{"formula": "tungsten mononitride (WN)", "sg": "No. 186", "case": "(10-10) face, 10.0-Å-thick slab", "xc": "PET-OMAD-S (machine-learned potential)", "surface energy [J/m2]": 1.26}
{"formula": "(11-20) PbSn surface", "sg": "No. 166", "case": "6.8-Å-thick slab", "xc": "DFT (PBEsol)", "density of states within about 0.2 eV of the Fermi level [states/eV per atom]": 0.419}